Simulation summary

When a Cl atom (bonded to 2 Ga of the surface) of the adsorbed product of the step TiCl4 → TiCl3* + Cl* on bare β-Ga$_{2}$O$_{3}$ (010) surface (θ = 0.73 nm⁻²) is calculated with r²SCAN+rVV10 (remark: the surface is metastable, as it has a lower form; the product may have lower forms), the d$_{min}$(Cl_ads–Ga_surf) is 2.31 Å, the longest Cl–Ga(surf) bond length is 2.38 Å and the Δz above the uppermost heavy atom of the adsorbate-free surface is 1.5 Å.